HSE run on Al4CO4 (Cmc21), +0.75% uniaxial strain along [001] finished: calculated band-gap energy = 5.14 eV
HISS+SOC run on Co2Mo (Cmcm) finished: cell volume per atom = 11.9 Å³/atom
HSE12 run on Cd3Hg2Se5 (I-4m2) finished: calculated band-gap energy = 0.99 eV
mBJ run on Ga4Sb2SeSn (I-42m) finished: harmonic mean of the directional hole effective masses = 0.122 m0
GGA-PBEsol run on AlO6Sr2V (Fm-3m) finished: Debye temperature derived from elastic moduli = 703.7 K
PBEsol+SOC run on AlCuZr (P63/mmc) finished: average DOS within approximately ±0.2 eV of the Fermi level = 0.842 states/eV per atom
PBEsol+D3 run on AlAs3Ga3P (Pmm2), -1.5% [010] uniaxial strain finished: cell volume per atom = 22.0 Å³/atom
HSE run on Ir3MnV2 (P4/mmm) (remark: doubtful) finished: cell volume per atom = 14.1 Å³/atom
evGW@r2SCAN run on vacancy-ordered double perovskite Cl6Cs2Pb finished: calculated minimum direct band gap = 4.419 eV
DFT-LDA run on Cd2Cs2Po2S (C2/m), +2% [001] uniaxial strain finished: uniaxial tensile stress (negative in compression) = 0.311 GPa
GGA-PBEsol run on As2Ca2CsRb (P4mm) finished: static dielectric constant = 12.7
r²SCAN run on Cr2Mn3Al (P4/mmm), at 5 GPa finished: cell volume per atom = 11.0 Å³/atom